Calculated properties

crystal & system & functional & remark & result \\
\hline
amorphous silicon-nitrogen-oxygen (40 at.% Si, 40 at.% N and 20 at.% O) & substitutional Ag impurity at the Si site (AgSi) & HSE06 & this method missed its lab check in oxides; a learned potential made the glass & trap level σ over sites (vertical transition -1 → 0, energies from Ev) 0.59 eV \\
amorphous silicon-nitrogen-oxygen (36.4 at.% Si, 18.2 at.% N and 45.5 at.% O) & substitutional C impurity at the N site (CN) & HSE06 & this method missed its lab check in oxides; a learned potential made the glass; HSE06 spreads holes too much in silica; only 3 of 6 sites gave a value & trap level σ over sites (vertical transition +2 → +1, energies from Ev) 0.67 eV \\
amorphous hafnium-oxygen (33.3 at.% Hf and 66.7 at.% O) & substitutional Ti impurity at the Hf site (TiHf) & HSE06 & this method missed its lab check; a learned potential made the glass & trap level σ over sites (vertical transition +1 → 0, energies from Ev) 0.47 eV \\
amorphous hafnium-silicon-nitrogen-oxygen (18.2 at.% Hf, 18.2 at.% Si, 18.2 at.% N and 45.5 at.% O) & interstitial Ag atom (Ag(i)) & HSE06 & this method missed its lab check in oxides; a learned potential made the glass; only 2 of 6 sites gave a value & trap level σ over sites (vertical transition +2 → +3, energies from Ev) 0.04 eV \\
amorphous aluminum-nitrogen (50 at.% Al and 50 at.% N) & substitutional Ru impurity at the Al site (RuAl) & HSE06 & this method missed its lab check in oxides; a learned potential made the glass; often inside a band & trap level σ over sites (vertical transition +1 → +2, energies from Ev) 0.28 eV \\
amorphous Si3N4 & Cu on Si's site & HSE06 & this method missed its lab check in oxides; a learned potential made the glass & trap level σ over sites (vertical transition -2 → -1, energies from Ev) 0.09 eV \\
amorphous HfSiO4 & interstitial Au & HSE06 & this method missed its lab check; a learned potential made the glass; only 3 of 6 sites gave a value; often inside a band & trap level σ over sites (vertical transition +2 → +3, energies from Ev) 0.19 eV \\
amorphous GeO2 & C on O's site & HSE06 & this method missed its lab check; a learned potential made the glass; often inside a band & trap level σ over sites (vertical transition -1 → -2, energies from Ev) 0.18 eV \\
amorphous Al3O3N & interstitial Ag & HSE06 & this method missed its lab check in oxides; a learned potential made the glass; only 2 of 6 sites gave a value & trap level σ over sites (vertical transition +1 → 0, energies from Ev) 0.29 eV \\
amorphous lanthanum-aluminum-oxygen (20 at.% La, 20 at.% Al and 60 at.% O) & interstitial Au atom (Au(i)) & HSE06 & this method missed its lab check; a learned potential made the glass; often inside a band & trap level σ over sites (vertical transition +1 → +2, energies from Ev) 0.07 eV \\
amorphous zinc-tin-oxygen (20 at.% Zn, 20 at.% Sn and 60 at.% O) & interstitial Co atom (Co(i)) & HSE06 & this method missed its lab check; a learned potential made the glass; only 3 of 6 sites gave a value & trap level σ over sites (vertical transition +1 → +2, energies from Ev) 0.19 eV \\
amorphous tantalum-oxygen (28.6 at.% Ta and 71.4 at.% O) & substitutional Ni impurity at the Ta site (NiTa) & HSE06 & this method missed its lab check; a learned potential made the glass & trap level σ over sites (vertical transition -2 → -1, energies from Ev) 0.08 eV; trap level σ over sites (vertical transition -2 → -3, energies from Ev) 0.17 eV; trap level σ over sites (vertical transition -3 → -2, energies from Ev) 0.14 eV \\
amorphous La2O3 & interstitial Ni & HSE06 & this method missed its lab check; a learned potential made the glass; often inside a band & trap level σ over sites (vertical transition +2 → +3, energies from Ev) 0.19 eV \\